YAlGeO$_{5}$ (Pbam), $\mathrm{Zn_{Al}}$, 1-in-4 replacement
functional: PBEsol
energy of substitution: 6.20 eV